Calculated properties

Compound  Symmetry  Case  Theory  Stored elastic energy at 1% elongation [meV/atom]  Stored elastic energy at 2.5% elongation [meV/atom]  Stored elastic energy at 5% elongation [meV/atom]  Stored elastic energy at 7.5% elongation [meV/atom]  Stored elastic energy at 10% elongation [meV/atom]  Stored elastic energy at 12.5% elongation [meV/atom]
AlN  P63mc, No. 186  ordered Y-for-Al substitution (1 per 8 Al sites), wurtzite structure, neutral Al7YN8 cell of symmetry P3m1, in tension along [0001], other stresses relaxed  DFT-r2SCAN  1.0  6.1  24.5  54.7  95.3  143.7